Al(CH3)3 adsorbed on Ru(0001) with an F precoverage of 11.8 nm⁻², cell cross-section 1.02 nm^2 / rev-vdW-DF2 (remark: it may split as it lands) / adsorbate net charge from Bader charge analysis 0.95 e / ΔΦ (after minus before adsorption) -1.38 eV / highest-frequency harmonic mode of the adsorbate 3015 cm-1